Computed values

- β-Ga2O3, P_{O} center, charge +2, spin 1/2, on the O site with 3 Ga at a mean 1.91 Å, about C1 symmetry, nucleus: O with 1 P at 1.64 Å and 2 Ga at 1.95 to 2.23 Å, 1.64 Å from the atom with the most spin: hybrid DFT (HSE06) (remark: this charge is never the stable one) isotropic hyperfine interaction with the oxygen-17 nucleus -11.5 MHz, uniaxial hyperfine constant b of the oxygen-17 nucleus (A∥ = a + 2b) -16.1 MHz, e²qQ/h for ¹⁷O -5.84 MHz, asymmetry parameter of the electric-field-gradient (EFG) tensor 0.63, Voronoi spin population of the atom 0.089 electrons, s-orbital spin population in the atom's PAW sphere 0.002 electrons
- F-adsorbed Al(111) (θ = 14.5 F/nm², initially adsorbate-free surface), reaction 1/2 F2(g) → F(surface), surface area of 0.83 nm² per cell: RPBE//r²SCAN+rVV10 (remark: r2SCAN+rVV10 missed its lab check; a rebuilt layer, which a real surface needn't reach) average reaction energy from zero to this coverage -4.15 eV, mean energy change of the reaction on going from 10.9 nm⁻² to this coverage -4.34 eV
- Gd on the Hf sublattice paired with a missing O atom at the 180° ferroelectric domain wall on (010) in polar orthorhombic (Pca2₁) HfO2, tetragonal distortion in antiphase across a Pbca-like boundary, polar layers not offset, net charge +1, pair at nonpolar parent coordinates (0, 0, 0) and (0.25, -0.25, -0.25), O site of coordination number 3, 53 Å² of boundary per pair, boundary motion with O traversing the cation plane: r²SCAN on r²SCAN+rVV10 geometries (remark: not checked against measurements) clean-wall barrier for an equal wall area 0.856 eV
- clean W(110) vs. a-Si3N4 bearing 4.3 NH2/nm² and 4.3 NH/nm², initial uptake of tetrakis(dimethylamido)molybdenum after the inhibitor acetylacetone (enol) (100 Pa; a layer with a one-molecule gap in each cell wherever it stays), precursor partial pressure 10 Pa: transition-state theory on r²SCAN+rVV10 (no better than guessing on published processes) (remark: this method missed its lab check on sticking probabilities; first steps on ideal surfaces, not a film's selectivity; one patch of a glass that a learned potential made; the reference surface relaxed to a lower form; the slab has a lower form; this approach missed its lab check on selectivity; uptake on W(110) may be too high) log10 uptake rate on W(110) minus log10 uptake rate on Si3N4 at 150 °C 1.2, log10 uptake rate on W(110) minus log10 uptake rate on Si3N4 at 250 °C 0.3, log10 uptake rate on W(110) minus log10 uptake rate on Si3N4 at 350 °C -0.3
- α-AlF3(01-12) at its fivefold site, ligand transfer F* + Al(CH3)3 → CH3* + AlF(CH3)2, which hands CH3 to a top Al atom (originally bonded to 5 F), 1.92 nm² cell: ωB97M-V//r²SCAN+rVV10 (remark: not checked against measurements) binding energy of the reactant on the surface before reaction (negative if bound) -1.87 eV, reaction energy from the separated reactants to the separated products 0.66 eV
- adsorbed Ru atom on Al/Ru-terminated Ru2Al3(110) (Os2Al3 type), non-reconstructed surface: RPBE (remark: not checked against measurements; its lowest form is Ru on Al's site plus Al adatom; uses lower magnetic states in which it wasn't relaxed; this ideal face wouldn't be stable in equilibrium) E_f^eff at 300 °C (relative to stoichiometric bulk) 1.46 eV
- amorphous multicomponent oxide with In, Ga and Zn cations in a mole ratio of 1:2:1, In atom (bonded to 6 O; to 5 O without the defect; 3.16 Å from the defect) at an O vacancy (charge +2; the missing O was bonded to 1 In and 2 Ga; nearest metals Ga at 2.0 Å, In at 2.4 Å, Ga at 2.6 Å, Zn at 2.6 Å and In at 3.2 Å): LAK on r²SCAN geometries (remark: such values missed their lab check, which had only other elements; a learned potential made the glass; includes a lasting rearrangement of the glass) nuclear quadrupole interaction constant C_Q(¹¹⁵In) -267 MHz
- Ir substituted at the Ta position in non-crystalline Ta50N32O18, unweighted average over sites: DFT (r2SCAN) (remark: not checked against measurements; a learned potential made the glass; some hops differ from the host atom's; sites were chosen for an easy hop of the host's atom) binding energy of the solute–V_Ta pair at neighbouring sites (positive = bound) 0.47 eV
- gaseous CF3CO, name: trifluoroacetyl radical: B2GP-PLYP-D3(BJ)//ωB97X-D3(BJ) (remark: not checked against measurements) IP_vert 9.97 eV, vertical first electron affinity 0.85 eV, VDE of the anion 1.94 eV
- the gas-phase reaction AlHMe2 + HF → AlMe2F + H2: PBE0-D3(BJ)//ωB97M-V (remark: not checked against measurements; the reactants first form a complex; the barrier from the reactants' complex may be much higher) enthalpy of activation at 298 K (one step, relative to separated reactants) -44.5 kJ mol⁻¹
- a-Si3N4 with 4.3 NH2/nm² and 4.3 NH/nm², C atom (in C5HF6O2, which has no bond to the surface; bonded to H and 2 C) of reacted hexafluoroacetylacetone (enol) (split into C5HF6O2 (with no bond to the surface) and H (on N)), adsorbed at an areal density of 0.86/nm²: r²SCAN ΔSCF on r²SCAN+rVV10 geometries (remark: its lab check passed, but had no case like this; one small patch, and a learned potential made the glass; the surface is metastable, as it has a lower form; other products may be lower) C 1s BE (vs. E_vac of the adsorbate-free surface, one-point calibration to experiment) 288.41 eV
- Ba1 Pb1 Zn1 [P6_3/mmc], geometry optimized at the r²SCAN level: DFT (r2SCAN) average Fermi velocity 4.49 ×10⁵ m/s
- dissociation of an isolated SiBr2I2 molecule into SiBrI2 and Br⁻ upon capture of a free electron: r²SCAN-D4//ωB97X-D3(BJ) (remark: not checked against measurements) thermodynamic threshold (T = 0 K) 0.19 eV
- vacant O site near the boundary between a nitrided SiO2 film and the polar faces of the 4H polytype of SiC, in amorphous SiO2, 4.6 Å from interface 1 (nitrided SiO2 on Si-face 4H-SiC(0001)), site bonded to 2 Si: hybrid DFT (HSE06) (remark: one site in one model; a metastable level; this method missed its lab check) (+2/+1) charge transition level above the VBM of 4H-SiC 0.50 eV, EC − E(+2/+1) for 4H-SiC 2.64 eV, E(+2/+1) − EV, with EV of amorphous SiO2 3.01 eV, depth of the (+2/+1) defect level below the conduction band edge of amorphous SiO2 4.46 eV
- clean Cu(111), reaction Hf(NMe2)4 → Hf(NMe2)3* + NMe2* (Hf(NMe2)4 = tetrakis(dimethylamido)hafnium) at a full inhibitor layer of 1-octanethiol (bound by OctSH → C8H17S* + ½ H2; 6.1 per nm²), less one molecule per cell,, A = 1.48 nm² per cell: rev-vdW-DF2//r²SCAN+rVV10 (remark: not checked against measurements; a surface atom is drawn up, over an unknown barrier; from a constrained structure, not a true saddle; the inhibitors move aside, over an unknown barrier) apparent barrier (transition state vs. separated reactants) 6.68 eV, energy barrier with respect to the adsorbed state 7.21 eV
- splitting of SiHCH3* into CH3* and SiH* on the NbSi2(10-12) surface with silicon as the outermost layer: r²SCAN+rVV10//rev-vdW-DF2 (remark: the same calculation in rev-vdW-DF2 missed its lab check) forward barrier Ea,fwd, referenced to the adsorbed reactant 1.16 eV
- process 2 Cu(OAc)(cr) → Cu2C4H6O4(g), chain structure, P21/m, Z = 4 (primitive cell): rev-vdW-DF2 (remark: this method missed its lab check on differences between like compounds; probably too high, as the crystal has no thermal expansion or disorder; a free molecule has an imaginary mode) molar sublimation entropy Δ_subS_m(298 K, 1 bar) 205 J/(mol K)
- amorphous InGaZnO4 quenched at 270 K/ps, O atom (bonded to 1 In and 2 Ga; 2.58 Å from the defect) at an O vacancy (charge 0; the missing O was bonded to 1 In, 2 Ga and 1 Zn; nearest metals Ga at 1.5 Å, Zn at 1.7 Å, Ga at 2.4 Å, In at 2.5 Å and In at 3.5 Å): LAK on r²SCAN geometries (remark: such values missed their lab check; a learned potential made the glass) C_Q(¹⁷O) 4.98 MHz
- diamond-cubic Ge, vanadium diffusing interstitially, path: the lowest for long-range travel, charge +2: DFT (r2SCAN) (remark: this method missed its lab check) volume of migration, defined as +∂Em/∂p 9.2 Å3, slope of migration energy vs. tensile biaxial strain in the (001) plane -53 meV/%, lowest (signed) strain coefficient of the migration energy among orientations, under uniaxial tension along [110] -35 meV/%, largest (most positive) strain coefficient of the migration energy among orientations, under uniaxial tension along [110] -17 meV/%
- 3C-SiC, Sn_{C} center, neutral defects at 1e20 cm⁻³: HSE06 (partly with r²SCAN force constants) + T-matrix and Boltzmann transport (remark: the same calculation in r2SCAN missed its lab check; may not be converged in the phonon mesh) phonon thermal conductivity at 300 K with the defect's mass mismatch but unchanged force constants 199 W/m-K, LTC at 300 K with the defect modelled solely by changes in interatomic force constants 307 W/m-K
- the gas-phase reaction GaH2(OiPr) → GaH3 + Me2CO: ωB97M(2)//PBE0-D3(BJ) (remark: not checked against measurements; the saddle lies below the separated products) single-step barrier height in enthalpy at 298 K 114.3 kJ mol⁻¹
- methyl-functionalized amorphous SiO2 (model of SiOCH) with 2.8 Si-CH3/nm² and 1.4 OH/nm², reaction C-H* + RuO4 → C-(RuO4·H)* at a full inhibitor layer of butyltrihydroxysilane (bound by Si(nBu)(OH)3 → SiC4H11O3* + H*; 2.8 per nm²), 1.45 nm² supercell, gas pressure 10 Pa: transition-state theory on r²SCAN+rVV10 (remark: not checked against measurements; an unconfirmed saddle; one patch of a glass that a learned potential made; the slab may have a lower form; with estimated vibrations) log10 of the site-normalized net reaction rate in s⁻¹ at 150 °C, with competing channels neglected -11.8, log10 of the site-normalized net reaction rate in s⁻¹ at 250 °C, with competing channels neglected -9.6, log10 of the site-normalized net reaction rate in s⁻¹ at 350 °C, with competing channels neglected -8.0
- oxygen vacancy (V_O) close to the interface between amorphous Al2O3 and amorphous InGa3Zn2O8, at a depth of 0.7 Å in amorphous Al2O3 from interface 1, 3-fold coordinated by Al: hybrid DFT (HSE06) (remark: one site in one model; a lower structure may be missing; this method missed its lab check) effective correlation energy U_eff at charge state +1 -1.22 eV
- reactant complex of the gas-phase abstraction Ni(EtCp)2 + OH → Ni(cyclo[C(CHCH3)CHCHCHCH])(EtCp) + H2O, doublet state: ωB97X-D3(BJ) entropy minus the summed entropies of the isolated reactants, all at 1 bar and 298 K -157.0 J/(mol K), bond length d_Ni–O of the additional bond between the two reacting species 1.79 Å, bond order (Mayer) of the additional Ni···O bonding interaction between the reactants 1.07, total Hirshfeld charge of the reactant 1 fragment 0.24 e, spin density summed over the first reactant's atoms 0.90